Compound, Symmetry, Case, Method, Remark, Result
R8 Ge, "R-3, No. 148", "V(Ge)× defect (site 1 of 2), +1% biaxial (0001) strain, 32-atom supercell, elemental reference states", PET-MAD-S 1.6 (machine-learned potential), -, defect formation energy 1.34 eV
ScNaKCsF6, "Pmmm, No. 47", -, GGA-PBE, doubtful, hole effective mass m_h* harmonically averaged over directions 2.667 m0
CoC2N2S2, C2/m, "neutral C-on-Co antisite, 28-atom cell, from the pure elements", rev-vdW-DF2, doubtful, defect formation energy 4.72 eV
Ga4ScAl3O12, P1, -, MACE-MPA-0 (machine-learned potential), -, bulk modulus 160 GPa